Calculated properties

[PBEsol] Ac2SeH4 in R-3m (remark: without LO-TO splitting): ω_max(Γ) = 1081 cm-1
[SevenNet-0 (machine-learned potential)] In2AgF7 in R-3m (remark: without LO-TO splitting): ω_max(Γ) = 537 cm-1